a collision-limit estimate on ωB97M(2)//PBE0-D3(BJ) predicts that the gas-phase reaction SnF4(AsH3) → SnF4 + AsH3 (remark: not checked against measurements; at the collision or kT/h limit) has a log10 k_∞ (s⁻¹), upper bound, 400 °C of 13.1.
a collision-limit estimate on r2SCAN-D4//PBE0-D3(BJ) gives the gas-phase reaction GaEt3(thf) → GaEt3 + THF (thf: tetrahydrofuran) (remark: not checked against measurements; at the collision or kT/h limit) a log10 k_∞ (s⁻¹), upper bound, 300 °C of 13.1.
a collision-limit estimate on ωB97M(2)//PBE0-D3(BJ) gives the gas-phase reaction [GaH2Br]2 → 2 GaH2Br (remark: not checked against measurements) a log10 k_∞ (s⁻¹), upper bound, 200 °C of 6.8, a log10 k_∞ (s⁻¹), upper bound, 300 °C of 8.7 and a log10 k_∞ (s⁻¹), upper bound, 400 °C of 10.1.
a collision-limit estimate on r2SCAN-D4//PBE0-D3(BJ) predicts that the gas-phase reaction Zr(hmds)(OMe)3 → Zr(OMe)3 + hmds (hmds: bis(trimethylsilyl)amido) (remark: not checked against measurements) has a log10 k_∞ (s⁻¹), upper bound, 200 °C of -25.1, a log10 k_∞ (s⁻¹), upper bound, 300 °C of -16.9 and a log10 k_∞ (s⁻¹), upper bound, 400 °C of -11.2.
a collision-limit estimate on r2SCAN-D4//PBE0-D3(BJ) predicts that the gas-phase reaction Ge(OtBu)2 → Ge(OtBu) + OtBu (remark: not checked against measurements) has a log10 k_∞ (s⁻¹), upper bound, 200 °C of -20.7, a log10 k_∞ (s⁻¹), upper bound, 300 °C of -13.6 and a log10 k_∞ (s⁻¹), upper bound, 400 °C of -8.6.
a collision-limit estimate on r2SCAN-D4//PBE0-D3(BJ) gives the gas-phase reaction Si(allyl)(OMe)3 → Si(OMe)3 + allyl (remark: not checked against measurements) a log10 k_∞ (s⁻¹), upper bound, 200 °C of -13.4, a log10 k_∞ (s⁻¹), upper bound, 300 °C of -7.7 and a log10 k_∞ (s⁻¹), upper bound, 400 °C of -3.7.
a collision-limit estimate on ωB97M(2)//PBE0-D3(BJ) gives the gas-phase reaction Ti(CH2tBu)Cl3 → TiCl3 + CH2tBu (remark: not checked against measurements) a log10 k_∞ (s⁻¹), upper bound, 200 °C of -4.2, a log10 k_∞ (s⁻¹), upper bound, 300 °C of 0.0 and a log10 k_∞ (s⁻¹), upper bound, 400 °C of 2.9.
a collision-limit estimate on CCSD(T)//PBE0-D3(BJ) predicts that the gas-phase reaction Nb(NtBu)(OMe)3 → Nb(NtBu)(OMe)2 + OMe (remark: not checked against measurements) has a log10 k_∞ (s⁻¹), upper bound, 200 °C of -28.9, a log10 k_∞ (s⁻¹), upper bound, 300 °C of -20.3 and a log10 k_∞ (s⁻¹), upper bound, 400 °C of -14.3.
a collision-limit estimate on ωB97M-V//PBE0-D3(BJ) gives the gas-phase reaction RuCp(SiH3)(CO)2 → RuCp(CO)2 + SiH3 (remark: not checked against measurements) a log10 k_∞ (s⁻¹), upper bound, 200 °C of -15.2, a log10 k_∞ (s⁻¹), upper bound, 300 °C of -9.2 and a log10 k_∞ (s⁻¹), upper bound, 400 °C of -5.1.
a collision-limit estimate on r2SCAN-D4//PBE0-D3(BJ) gives the gas-phase reaction Te(NHMe)2 → Te(NHMe) + NHMe (remark: not checked against measurements) a log10 k_∞ (s⁻¹), upper bound, 200 °C of -0.4, a log10 k_∞ (s⁻¹), upper bound, 300 °C of 3.0 and a log10 k_∞ (s⁻¹), upper bound, 400 °C of 5.4.
a collision-limit estimate on ωB97M-V//PBE0-D3(BJ) gives the gas-phase reaction InMe2(nPr) → InMe2 + nPr (remark: not checked against measurements) a log10 k_∞ (s⁻¹), upper bound, 200 °C of -8.3, a log10 k_∞ (s⁻¹), upper bound, 300 °C of -3.4 and a log10 k_∞ (s⁻¹), upper bound, 400 °C of 0.0.
a collision-limit estimate on ωB97M-V//PBE0-D3(BJ) gives the gas-phase reaction AlCl → Al + Cl (remark: not checked against measurements) a log10 k_∞ (s⁻¹), upper bound, 200 °C of -41.7, a log10 k_∞ (s⁻¹), upper bound, 300 °C of -31.8 and a log10 k_∞ (s⁻¹), upper bound, 400 °C of -24.8.
a collision-limit estimate on ωB97M-V//PBE0-D3(BJ) predicts that the gas-phase reaction LaCp2(SiMe3) → LaCp2 + SiMe3 (remark: not checked against measurements) has a log10 k_∞ (s⁻¹), upper bound, 200 °C of -7.7, a log10 k_∞ (s⁻¹), upper bound, 300 °C of -3.1 and a log10 k_∞ (s⁻¹), upper bound, 400 °C of 0.2.
a collision-limit estimate on ωB97M(2)//PBE0-D3(BJ) predicts that the gas-phase reaction Te(tBu)2 → Te(tBu) + tBu (remark: not checked against measurements; spin-orbit coupling is treated only roughly) has a log10 k_∞ (s⁻¹), upper bound, 200 °C of -1.9, a log10 k_∞ (s⁻¹), upper bound, 300 °C of 2.0 and a log10 k_∞ (s⁻¹), upper bound, 400 °C of 4.7.
a collision-limit estimate on PBE0-D3(BJ) predicts that the gas-phase reaction Rh(acac)(cod) → Rh(cod) + acac (acac: acetylacetonato, cod: 1,5-cyclooctadiene) (remark: not checked against measurements) has a log10 k_∞ (s⁻¹), upper bound, 200 °C of -23.7, a log10 k_∞ (s⁻¹), upper bound, 300 °C of -15.7 and a log10 k_∞ (s⁻¹), upper bound, 400 °C of -10.1.
a collision-limit estimate on PBE0-D3(BJ) predicts that the gas-phase reaction MoF → Mo + F (remark: not checked against measurements) has a log10 k_∞ (s⁻¹), upper bound, 200 °C of -35.2, a log10 k_∞ (s⁻¹), upper bound, 300 °C of -26.5 and a log10 k_∞ (s⁻¹), upper bound, 400 °C of -20.3.